Simulation summary

formula, symmetry, case, method, result
SnSi3Ge4, Cm, -, PBE, unit-cell edge length a 7.047 Å; b-axis lattice constant 4.069 Å; c lattice constant 26.73 Å
Mo-Ir compound MoIr, R-3m, -, WC, mean density of states in a window of roughly ±0.4 eV centred on E_F 0.819 states/eV per atom
magnesium mercury zinc oxide Mg2HgZnO4, Amm2, "(010) surface, 12.0-Å-thick slab", r2SCAN+rVV10, surface energy γ 0.9 J/m2
Ti-Ga-Al compound Ti4GaAl3, Pmmm, -, PBEsol, calculated band gap E_g 0.0 eV